First-principles data

## SiGe [Cm]
PBE+D2 results
calculated direct band gap: 0.718 eV

## LaBiO3 [R3c], +2% uniaxial strain along [0001]
rVV10 results
calculated direct band gap: 3.206 eV

## Mg$_{2}$Hg$_{3}$S$_{5}$ [Imm2]
RPBE results
calculated direct band gap: 0.918 eV

## LiHFePO$_{5}$ [P$\bar{1}$], spins alternating (001) planes
r2SCAN0 results
calculated direct band gap: 5.084 eV
largest local magnetic moment (spin contribution): 4.366 μ_B

## 6H-SiC [P6$_{3}$mc], started as P63mc
PBE0@PBE results
calculated direct band gap: 4.833 eV
measured: SiC (3C, F-43m): smallest direct gap = 6.0 eV (298 K)

## HfZrSi2N4O2 [P1], on the lattice of HfGeSi2N4O2
GW (G₀W₀@PBEsol) results
calculated direct band gap: 4.797 eV

## Cs$_{2}$CaH$_{2}$Cl$_{2}$ [P4/mmm], on the lattice of Rb2CaH2Cl2
HSE results
calculated direct band gap: 5.136 eV

## CdZnS$_{2}$ [P3m1], +3% biaxial strain in the (0001) plane, other dimensions held
HSE results
calculated direct band gap: 2.446 eV

## 8H-ZnS
RPBE+D3 results
calculated direct band gap: 2.210 eV
measured: band gap = 3.83 eV (8H)

## GeSi$_{2}$ [Cm], -2% uniaxial strain along [100]
DFT-LDA results
remark: doubtful: the gap is so narrow that the bands may be crossed or inverted
calculated direct band gap: 0.308 eV

## SiGe$_{3}$N$_{4}$O$_{2}$ [P1], +1.6% uniaxial strain along [010], other dimensions held
PBE0@PBE results
calculated direct band gap: 5.178 eV

## TaNbO$_{5}$ [Pmm2], +2% biaxial strain in the (001) plane
GGA-PBEsol results
calculated direct band gap: 2.102 eV